Computed values

[PBE+D3(BJ)] In6Se5S [Cm], two-dimensional crystal, number of layers: 1: energy of cleavage = 0.31 J/m2
[MS2] monoclinic HfO2 [P21/c], (001) face, film 7.8 angstroms in thickness (remark: doubtful: the cells may differ in a second way, such as a distortion that only some of them made, so their differences needn't come from the stated change): electron affinity χ = 2.93 eV; vs experimental value: HfO2 (phase not stated): electron affinity 2.7 eV
[r²SCAN] Ti4Mn2BeOs [P4/mmm] (remark: doubtful: it includes the strain energy of another functional's geometry): ΔE_mix vs. Fm-3m Ti2MnOs and Fm-3m Ti2MnBe = 37.74 meV atom⁻¹
[PET-MAD-S 1.6 (machine-learned potential)] Mg3HgSTe3 [P3m1]: mean atomic volume = 31.2 Å³/atom